Computed values

Compound & Symmetry & Case & Theory & Calculated lowest direct bandgap [eV] \\
\hline
Cd$_{6}$MgS$_{6}$Se$_{2}$Zn & Fmm2 & +3.6% equibiaxial strain in (010) & GGA-PBEsol & 0.708 \\